DFT results

1. ordered AuI0.5Br0.5 [I41md]: r2SCAN+rVV10 heat of formation -0.03 eV per atom
2. MgMnCl6 [R-3]: PBE heat of formation -1.16 eV per atom